With PBE+U, we obtain for Mn₄Sb₂O₉ (Pbam) a cell length a of 7.993 Å, a lattice parameter b of 8.448 Å and a lattice constant c of 6.188 Å.